compound & symmetry & case & functional & shortest K–P bond length, q = 0 [Å] & off-centre displacement of the K atom at charge 0 [Å] & shortest K–P bond length, q = -1 [Å] & off-centre displacement of the K atom at charge -1 [Å] & shortest K–P bond length, q = -2 [Å] & off-centre displacement of the K atom at charge -2 [Å] \\
\hline
zinc-blende InP & F-43m & K on In's site & HSE06 & 2.94 & 1.28 & 2.80 & 1.03 & 2.85 & 0.96 \\